First-principles data

Crystal & Space group & Functional & Polycrystalline transverse sound velocity [km/s] & Debye temperature from elastic constants [K] \\
\hline
Cd$_2$Zn$_5$HgS$_2$Te$_6$ & #38 & SevenNet-0 (machine-learned potential) & 1.528 & 165.8 \\
Fr2Se3 & Cmc21 & DFT-PBEsol & 1.025 & 101.3 \\
Sr$_4$Zn$_2$Sb$_3$P & #8 & MACE-MPA-0 (machine-learned potential) & 1.969 & 208.8 \\
Fr$_3$RbCu$_3$Ag intermetallic & #69 & PET-MAD-S 1.6 (machine-learned potential) & 0.968 & 93.65 \\
Zr$_5$NbB$_3$C$_2$ & #12 & MACE-MPA-0 (machine-learned potential) & 4.189 & 564.1 \\
W2Ni3IrCo2 & Pm & MACE-MPA-0 (machine-learned potential) & 2.936 & 422.5 \\
ordered Sn$_{1.5}$Ge$_{1.5}$N$_4$ & #44 & hybrid DFT (HSE06) & 4.275 & 627.2 \\
CdZn$_5$Se$_4$TeS & #143 & SevenNet-l3i5 (machine-learned potential) & 1.952 & 223.3 \\